{"formula": "zirconium molybdenum indium carbide (Zr3MoIn2C2)", "sg": "P3m1, no. 156", "xc": "r2SCAN+SOC", "atomic volume [Å3/atom]": 17.3}
{"formula": "PbN3Cl", "sg": "P21/m, no. 11", "case": "+2.4% uniaxial deformation along [001]", "xc": "SevenNet-l3i5 (machine-learned potential)", "remark": "doubtful: it relaxed to a cell whose proportions differ from the given one's by over 8%", "atomic volume [Å3/atom]": 18.6}